Computed values

With PW91, we obtain for wurtzite AlN (P63mc) a calculated band gap Eg of 4.0 eV. In the lab, AlN (P63mc) shows a band gap of 6.2 eV (2H, direct).

Calculations on rhombohedral KSbO2 (R-3m, No. 166) with RPBE yield a calculated band gap Eg of 0.3 eV.

Calculations on monoclinic CdPbTe2 (Cm, No. 8) with AM05 yield a calculated band gap Eg of 1.0 eV.

With DFT-PBE, we obtain for kesterite-type SnZnCu2S4 (uniaxial strain ∥ [001]: -2%) a calculated band gap Eg of 0.2 eV.

Calculations on orthorhombic Sn2SiGeO8 (Immm, No. 71) ((001)-plane biaxial strain: +3%) with DFT (LDA) yield a calculated band gap Eg of 0.3 eV.

With DFT-PBE, we obtain for TiW (Pm-3m) a calculated band gap Eg of 0.0 eV.

With DFT (r2SCAN), we obtain for tetragonal ordered W0.75Mo0.25O3 (P4/mmm, No. 123) ((110)-plane biaxial strain: +1.2%) a calculated band gap Eg of 0.5 eV.

With PW91, we obtain for WTeO6 (P4/mbm) a calculated band gap Eg of 0.5 eV.

Calculations on trigonal ordered In0.5Sc0.5N (P3m1, No. 156) (under 6 GPa pressure) with hybrid DFT (HSE06) yield a calculated band gap Eg of 2.7 eV.

Calculations on cubic KBr (Pm-3m, No. 221) (under 4 GPa pressure) with HSE06@PBE yield a calculated band gap Eg of 5.9 eV. In the lab, KBr (rock salt, Fm-3m) at ambient pressure shows a band gap of 7.4 eV (mostly low-temperature values).

With DFT (LDA), we obtain for monoclinic Ni2Pd2GeSi3 (Pm, No. 6) (+1.5% biaxial strain in (010), no Poisson relaxation) a calculated band gap Eg of 0.0 eV.

Calculations on tetragonal PtRb2Cl4 (P4/mmm, No. 123) (at the lattice parameters of Cs2PtCl4) with HSE06@PBE yield a calculated band gap Eg of 3.6 eV.

With DFT-PBE, we obtain for tetragonal ordered Hf0.5Zr0.5B (P4/mmm, No. 123) a calculated band gap Eg of 0.0 eV.

With PBE+D3(BJ), we obtain for cubic PbSr3O (Pm-3m, No. 221) (at the lattice parameters of Ba3PbO) a calculated band gap Eg of 0.0 eV.

Calculations on trigonal In6P5As (P3m1, No. 156) with HSE06@PBE yield a calculated band gap Eg of 1.0 eV.

Calculations on a 2D sheet of La2CNIBr with DFT-PBEsol yield a calculated band gap Eg of 0.0 eV.